Simulation summary

Compound; Case; Method; Remark; Ionization potential [eV]
ordered W0.5Mo0.5Se2; isolated sheet, uniaxial strain of +3.6% in the sheet plane, transverse to the shortest primitive vector; PBEsol; -; 5.3
MgAu2SiS4; isolated sheet; HSE06@PBE; -; 5.9
SnSe; sheet; PBEsol; doubtful: the k-points may have missed a band edge, or a crossing of bands; 4.2
ordered AlSe0.5S0.5; isolated sheet, under an in-plane biaxial strain of +1%; revPBE; doubtful; 5.9